{"compound": "monoclinic Hg2WO4(10-1)", "space_group": "Pc, monoclinic", "method": "r2SCAN meta-GGA", "remark": "may be polar", "surface energy [J/m²]": 0.65}
{"compound": "trigonal DyCu2BS4(10-12)", "space_group": "P3121, trigonal", "method": "r2SCAN meta-GGA", "surface energy [J/m²]": 0.50}
{"compound": "Cu(CO)(N2)(BF4)", "space_group": "Cm", "system": "(40-1) surface", "method": "r²SCAN+U+rVV10", "remark": "may be polar", "surface energy [J/m²]": 0.18}
{"compound": "cubic TiPtPb(110)", "space_group": "F-43m, cubic", "method": "r2SCAN meta-GGA", "surface energy [J/m²]": 1.48}
{"compound": "CdTe2", "space_group": "Pa-3", "system": "(210) surface", "method": "r2SCAN meta-GGA", "surface energy [J/m²]": 0.28}
{"compound": "LiAgBi2O4", "space_group": "Iba2", "system": "(100) surface", "method": "r²SCAN+rVV10", "surface energy [J/m²]": 0.68}
{"compound": "orthorhombic RuS2(001)", "space_group": "Pbca, orthorhombic", "method": "r2SCAN meta-GGA", "surface energy [J/m²]": 1.15}
{"compound": "monoclinic K2SnSi3O9·H2O(001)", "space_group": "P21/c, monoclinic", "method": "r2SCAN meta-GGA", "surface energy [J/m²]": 0.72}
{"compound": "trigonal Si4C4O(01-12)", "space_group": "P-3m1, trigonal", "method": "r2SCAN meta-GGA", "surface energy [J/m²]": 2.90}
{"compound": "hexagonal NiPdSi(10-10)", "space_group": "P-62m, hexagonal", "system": "spin-paired calculation", "method": "r2SCAN meta-GGA", "surface energy [J/m²]": 1.90}
{"compound": "Mg2HgTe3", "space_group": "P3m1", "system": "(10-12) surface", "method": "r²SCAN+rVV10", "surface energy [J/m²]": 0.47}
{"compound": "monoclinic Y3HfInAlSi4(10-2)", "space_group": "Pm, monoclinic", "method": "r2SCAN meta-GGA", "surface energy [J/m²]": 0.97}
{"compound": "orthorhombic perovskite NaMnF3(101)", "method": "r²SCAN+U", "surface energy [J/m²]": 0.56}
{"compound": "InCr(BO3)2", "space_group": "R-3", "system": "(10-14) surface", "method": "r²SCAN+U", "surface energy [J/m²]": 1.06}
{"compound": "tetragonal IrZnGa2(101)", "space_group": "P42/mnm, tetragonal", "method": "r2SCAN meta-GGA", "surface energy [J/m²]": 1.47}
{"compound": "tetragonal MgPt2Be2(111)", "space_group": "P42/mnm, tetragonal", "method": "DFT (PBEsol)", "surface energy [J/m²]": 1.91}
{"compound": "V2Ni2Ga2Ge7", "space_group": "Imm2", "system": "(011) surface, no spin", "method": "r2SCAN meta-GGA", "remark": "may be polar", "surface energy [J/m²]": 1.41}
{"compound": "triclinic Zr3Ti5Re(120)", "space_group": "P1, triclinic", "method": "r2SCAN meta-GGA", "surface energy [J/m²]": 2.00}
{"compound": "hexagonal ordered W0.5Mo0.5S2(10-15)", "space_group": "P-6m2, hexagonal", "method": "r²SCAN+rVV10", "remark": "may be polar", "surface energy [J/m²]": 1.26}
{"compound": "tetragonal Tl2In4Ga4Te19(110)", "space_group": "P-4, tetragonal", "method": "r2SCAN meta-GGA", "surface energy [J/m²]": 0.18}
{"compound": "orthorhombic ZnGaGeN3(110)", "space_group": "C2221, orthorhombic", "method": "r2SCAN meta-GGA", "surface energy [J/m²]": 2.25}
{"compound": "hexagonal LiHf2Ta3P6(10-13)", "space_group": "P63/mcm, hexagonal", "method": "r2SCAN meta-GGA", "surface energy [J/m²]": 1.37}
{"compound": "monoclinic FeCo2Ni3Pt3(20-1)", "space_group": "C2, monoclinic", "method": "r2SCAN meta-GGA", "surface energy [J/m²]": 1.91}
{"compound": "orthorhombic Mo3C2(100)", "space_group": "Pnnm, orthorhombic", "method": "r2SCAN meta-GGA", "surface energy [J/m²]": 2.49}